Computed values

formula, space group, system, method, remark, result
reaction MoO2Br2* + Si* → MoO2Br* + SiBr* on Si-terminated Mo3Si(110) precovered with 11.8 O per nm², -, slab area 1.35 × 10⁻¹⁴ cm² per cell, harmonic transition-state theory on rev-vdW-DF2, "this method missed its lab check on clean surfaces' barriers; the surface itself rearranges; the layer rearranges into a higher form than its reference, and a lower one may exist; the layer has a lower arrangement that the search missed; the barrier may be too low, as DFT didn't follow the whole path; DFT didn't follow the whole path", base-10 logarithm of the per-site forward rate constant in s⁻¹ at 200 °C and unit coverages -6.4; base-10 logarithm of the per-site forward rate constant in s⁻¹ at 300 °C and unit coverages -3.0; base-10 logarithm of the per-site forward rate constant in s⁻¹ at 400 °C and unit coverages -0.5
partially F-terminated AlN(0001) (three F to every four top Al atoms), -, "F atom (bonded to Al of the surface) of reacted CF2 (split into C (on Al and N) and 2 × F (on Al)), adsorbate coverage of 1.00 per nm²", PBEsol ΔSCF on r2SCAN+rVV10 geometries, "its lab check passed, but had no case like this; the slab has an unscreened polarization field; the slab's own field lowers the top's lines by roughly 0.55 eV against the substrate's; other products may be lower", "F 1s binding energy (referenced to the vacuum level of the adsorbate-free surface, calibrated to one measured line) 690.60 eV"
GaP, F-43m, "O on P's site at the coherent twin boundary on (111), a rotation twin, charge +1", PBEsol on rescaled r2SCAN geometries (VASP), not checked against measurements; uncertain by about 0.005 eV from the potential step across the fault, "dopant segregation energy at the site closest to the fault plane, taken from the side of the polar fault with the lower dopant energy, negative values meaning segregation is favored -0.034 eV"
(2×1)-reconstructed Si(100) surface with each dimer atom capped by one H, -, "C atom (in C6H14O3V; bonded to H, O and 2 C; one of 2 alike) of the adsorbed product of the step Si-H* + VO(OiPr)3 → Si-VO(OiPr)2* + iPrOH, adsorbate coverage of 0.85 per nm²", r2SCAN+rVV10, the product may have lower forms, C–H bond length 1.10 Å; C–O bond length 1.43 Å; minimum bond distance r_min(C–C) 1.51 Å; longest C–C bond length 1.52 Å; vertical offset Δz from the highest non-H atom of the pre-adsorption surface 3.2 Å
zincblende carborundum, -, "C interstitial (C_i), 3C polytype, charge +1, D2 but nearly D2d symmetry", PBEsol at r2SCAN's lattice, -, C–C bond length at the defect 1.321 Å
"hydroxylated hexagonal La2O3(0001), with 10.0 OH per nm²", -, "band of the bend of OH bonded to three La (mixed with the bend of OH bonded to Hf and two La; the 3rd highest in wavenumber of 3 such; 6 modes per cell) at the reacting site after the step O-H* + HfCl4 → O-HfCl3* + HCl, 1.2 nm² cell", GGA-PBEsol, "such values missed their lab check in r2SCAN+rVV10; one of several forms of this termination; the product may have lower forms; less sure, as it couples to atoms that were held", intensity-weighted harmonic frequency ΣI_iω_i/ΣI_i 521 cm^-1
interstitial H atom near the interface of In0.5Ga0.5P strained in-plane to GaAs(001), -, "in In0.5Ga0.5P, 5.3 Å from interface 1, +1 charge state attached to 1 P, -1 charge state attached to 1 Ga", HISS, one site in one model; its depth differs with its charge; the same calculation in HSE06 missed its lab check, "ε(+1/-1) − E_VBM, GaAs 1.09 eV"
alpha-quartz silicon dioxide, P3_221, "C-on-Si substitution adjacent to an interstitial Na atom (C_Si–Na_i), lowest-energy configuration for each charge state", r²SCAN, the supercell may bias an open shell's anisotropy; not checked against measurements, "slope of the defect formation energy versus biaxial strain in the (001) plane (tensile positive) for charge state 0 -88 meV/%; dE_f/dε for uniaxial stress ∥ [100] (ε > 0 in tension, q = 0, min. over orientations) -43 meV/%; strain derivative of the defect formation energy for uniaxial stress along [100] (tensile strain positive), charge state 0, maximum over defect orientations -31 meV/%"
gas-phase reaction Al(CH3)3 + Si(NH2)(OSiH3)3 → Al(NHSi(OSiH3)3)(CH3)2 + CH4, -, second reactant: a molecular model of an amino group on oxide; surface modeled: silicon oxynitride, ωB97X-D3(BJ), "the new group bends back onto the metal, which a surface may not allow", Mayer bond order between the newly bonded Al and N atoms in the first product 0.82
"indium zinc oxide (amorphous, 1 In per 5 Zn)", -, "O atom (bonded to 2 In and 2 Zn; 2.73 Å from the defect) at an O vacancy (charge +2; the missing O was bonded to 1 In and 3 Zn; nearest metals Zn at 2.2 Å, In at 2.3 Å, Zn at 2.3 Å, Zn at 2.5 Å and Zn at 3.3 Å)", r²SCAN, "not checked against measurements; a learned potential made the glass; without the cell's charged background, about 0.2 eV higher per unit of positive charge; with the core hole its sign may differ", "O 1s binding energy shift in the initial-state approximation, relative to the O mean in the pristine film 0.46 eV; O 1s BE shift (initial state only, same atom, defective minus pristine) 0.31 eV"
(-111)-oriented monoclinic HfO2 after surface hydroxylation (2.3 × 10¹⁴ terminal and 2.3 × 10¹⁴ bridging OH groups/cm²), -, "surface Hf atom (bonded to 6 O, and to N of the adsorbate; 2.0 Å below the adsorbate-free surface's top heavy atom) beside intact adsorbed SiH2(NMe2)2, adsorbate coverage of 0.76 per nm²", PBEsol ΔSCF on r2SCAN+rVV10 geometries, "its lab check passed, but had no case like this; its calibration, in a metal, may not carry over; a bond of the surface opens; less sure for a transition metal in a compound", "Hf 4f7/2 binding energy (referenced to the vacuum level of the adsorbate-free surface, calibrated to one measured line) 21.32 eV"
"dissociation of the IrO(1,5-cyclooctadiene) adsorbate into Ir(1,5-cyclooctadiene)* and O* on Ir(100)", -, "cod: 1,5-cyclooctadiene", harmonic transition-state theory on optB88-vdW//rev-vdW-DF2, the same calculation in rev-vdW-DF2 missed its lab check on barriers, log10 k_fwd (s⁻¹) at 200 °C 9.5; log10 k_fwd (s⁻¹) at 300 °C 10.2; log10 k_fwd (s⁻¹) at 400 °C 10.6; log10 of the backward rate constant in site⁻¹ s⁻¹ at 300 °C and unit coverages 5.6
"Ta(NMe2)5 adsorbed on fluorinated bixbyite In2O3(111), with 3.4 bridging F per nm²", -, "intact molecule, surface coverage 0.56 nm^-2", r2SCAN+rVV10, not checked against measurements; a bond of the surface opens, "E_slab+ads − E_slab − E_ads,free -2.10 eV"
amorphous 4:1:1 indium-gallium-zinc oxide, -, "O atom (bonded to 2 In and 1 Ga; 2.85 Å from the defect) at an O vacancy holding two H (charge 0; as two H on metals; the missing O was bonded to 3 In and 1 Zn; nearest metals In at 2.2 Å, Zn at 2.2 Å, In at 2.3 Å, In at 2.5 Å and Ga at 3.2 Å)", HSE06 on r2SCAN geometries, such values missed their lab check; a learned potential made the glass, ¹⁷O QCC (C_Q) 4.09 MHz
"gallium zinc oxide (amorphous, 5 Ga per 1 Zn)", -, "O atom (bonded to 2 Ga and 2 Zn; 2.88 Å from the defect) at interstitial H (charge -1; as H on metal; nearest metals Ga at 1.6 Å, Ga at 2.6 Å, Ga at 2.7 Å, Ga at 2.8 Å and Zn at 2.9 Å)", r²SCAN, such values missed their lab check; a learned potential made the glass; usually not the lowest form at this charge, ¹⁷O QCC (C_Q) -3.34 MHz; EFG tensor asymmetry 0.57
clean Cu(110) surface, -, "band of the skeletal bend at N bonded to two C and two Cu (mixed with the symmetric Cu-N stretch of N bonded to two C and two Cu; rock of CH3 bonded to N; one mode per cell) at the reacting site after the step SiMe3(NMe2) → SiMe3* + NMe2*, computational cell 1.1 nm² in area", rev-vdW-DF2, not checked against measurements; the product may have lower forms, "infrared intensity I_⊥ (per cell, field perpendicular to the surface plane) 0.4 km/mol"